Calculated properties

Within DLPNO-CCSD(T)/CBS//B3LYP-D4 plus ωB97M-V/SMD solvation, Ge–H bond cleavage by H2O in the GeH(SiH3)F–H cluster model of SiGe in aqueous solution (associative pathway in pure water, 3 extra explicit H2O) (remark: this method missed its lab check; ωB97M-V's barriers for Ge and SiGe are far above those from measured etch rates) is found to have a Gibbs free energy barrier at 25 °C (largest rise from the reactants or any preceding minimum) of 156.0 kJ mol⁻¹ and a log10 k (Eyring, per bond, k in s⁻¹, 25 °C, pure water) of -14.5. Within r²SCAN-D4/SMD//B3LYP-D4, aqueous-phase silicon–nitrogen bond hydrolysis assisted by H3PO4 in silicon nitride modeled as the Si(NHSiH3)(OH)2-NHSiH3 cluster (3 additional explicit H₂O, etchant at 1 mol L⁻¹, associative reaction path) (remark: this method missed its lab check; ωB97M-V's Si-N barriers are far below those from measured etch rates) is found to have an effective activation Gibbs energy at 25 °C (maximum rise above the lowest preceding minimum, reactants and off-path minima included) of 49.8 kJ mol⁻¹ and a log10 of the pseudo-first-order Eyring rate constant per bond in s⁻¹ at 25 °C and 1 mol/L etchant of 4.1. the aqueous cleavage of the Si-H bond of SiH(SiH3)2-H (a cluster model of silicon) by OH⁻ with N(CH3)4⁺ (3 extra explicit H2O, [preassociated etchant] = 1 M, associative alternative to the lowest-energy path found) was studied in ωB97M-V/C-PCM//B3LYP-D4 (remark: this method missed its lab check), where its Gibbs free energy barrier at 25 °C (largest rise from the reactants or any preceding minimum) equals 72.2 kJ mol⁻¹. Within ωB97M-V/SMD//B3LYP-D4, the breaking of the In-O bond in [In(OH)3-OSi(OH)3]⁻ (a model cluster for indium silicate) by HCl in aqueous solution (3 additional H2O treated explicitly, pre-associated etchant at 1 mol dm⁻³, initial addition of the new group to the metal as an alternative to the lowest route found) (remark: this method missed its lab check; the metal has fewer neighbors than in many solids, so may react far more easily than its film; the metal may hold too few waters; ωB97M-V's barriers on metals are below measured ones; forms with a further bridge, which can be much lower, were left out) is found to have a Gibbs free energy barrier at 25 °C (largest rise from the reactants or any preceding minimum) of 37.6 kJ mol⁻¹. Si–Si bond cleavage by water in the Si cluster model SiH(SiH3)(OH)-SiH3 in the aqueous phase (associative pathway in pure water, 3 extra explicit H2O) was studied in ωB97M-V/SMD//B3LYP-D4 (remark: this method missed its lab check), where its Gibbs free energy barrier at 25 °C (largest rise from the reactants or any preceding minimum) equals 100.0 kJ mol⁻¹ and its log10 k (Eyring, per bond, k in s⁻¹, 25 °C, pure water) equals -4.7. Within ωB97M-V/C-PCM//B3LYP-D4, the aqueous cleavage of the Si-Si bond of Si(OSiH3)(SiH3)(OH)-SiH3 (a cluster model of silicon with oxygen) by HF (3 extra explicit H2O, [etchant] = 1 M, associative alternative to the lowest pathway found) (remark: this method missed its lab check) is found to have a Gibbs free energy barrier at 25 °C (largest rise from the reactants or any preceding minimum) of 84.4 kJ mol⁻¹. Within LC-ωPBE-D3(BJ)/SMD//B3LYP-D4, Ge-H cleavage in GeH(GeH3)(OH)-H by F⁻ (Ge cluster model, aqueous) (3 additional explicit H₂O, etchant at 1 mol L⁻¹, associative reaction path) (remark: this method missed its lab check; rough, as its top isn't a saddle; ωB97M-V's barriers for Ge and SiGe are far above those from measured etch rates) is found to have a Gibbs free energy barrier at 25 °C (largest rise from the reactants or any preceding minimum) of 156.3 kJ mol⁻¹ and a log10 of the pseudo-first-order Eyring rate constant per bond in s⁻¹ at 25 °C and 1 mol/L etchant of -14.6. Within ωB97M-V/C-PCM//B3LYP-D4, the aqueous reaction Si(NH2)F2-N(SiH3)2 + HF2⁻ (Si–N scission, SiN_x cluster model) (3 extra explicit H2O, [etchant] = 1 M, associative alternative to the lowest pathway found) (remark: this method missed its lab check; ωB97M-V's Si-N barriers are far below those from measured etch rates) is found to have a Gibbs free energy barrier at 25 °C (largest rise from the reactants or any preceding minimum) of 71.9 kJ mol⁻¹. the attack of aqueous F⁻ that breaks the Si–Si bond of the SiGe cluster model Si(GeH3)(SiH3)(OH)-SiH3 (3 extra explicit H2O, [etchant] = 1 M, associative alternative to the lowest pathway found) was studied in PBE0-D3(BJ)/SMD//B3LYP-D4 (remark: this method missed its lab check), where its Gibbs free energy barrier at 25 °C (largest rise from the reactants or any preceding minimum) equals 79.6 kJ mol⁻¹. Within LC-ωPBE-D3(BJ)/SMD//B3LYP-D4, the reaction of the GeO2 model cluster Ge(OH)3-OGe(OH)3 with HF2⁻ and NH4⁺ in water that breaks the Ge–O bond (associative route in 1 M pre-associated etchant with 3 extra explicit solvent waters) (remark: this method missed its lab check) is found to have a Gibbs free energy barrier at 25 °C (largest rise from the reactants or any preceding minimum) of 27.1 kJ mol⁻¹ and a log10 of the pseudo-first-order Eyring rate constant per bond in s⁻¹ at 25 °C and 1 mol/L preassociated etchant of 8.0. the aqueous reaction in which the HO2⁻ anion oxidizes the silicon–germanium bond of the SiGe model cluster SiF3-GeH3 (3 addl. explicit H2O, 1 M etchant, alt. path (not lowest found), stepwise oxidation) was studied in LC-ωPBE-D3(BJ)/SMD//B3LYP-D4 (remark: this method missed its lab check; rough, as a constrained structure stands in for a saddle; ωB97M-V's barriers for Ge and SiGe are far above those from measured etch rates), where its Gibbs free energy barrier at 25 °C (largest rise from the reactants or any preceding minimum) equals 71.5 kJ mol⁻¹. Within r²SCAN-D4/SMD//B3LYP-D4, the aqueous cleavage of the Si-O bond of Si(CH2SiH3)(OH)2-OSiH3 (a cluster model of a low-k film or a silane's monolayer) by H3PO4 (3 additional explicit H₂O, etchant at 1 mol L⁻¹, associative reaction path) (remark: this method missed its lab check) is found to have a Gibbs free energy barrier at 25 °C (largest rise from the reactants or any preceding minimum) of 73.7 kJ mol⁻¹ and a log10 of the pseudo-first-order Eyring rate constant per bond in s⁻¹ at 25 °C and 1 mol/L etchant of -0.1.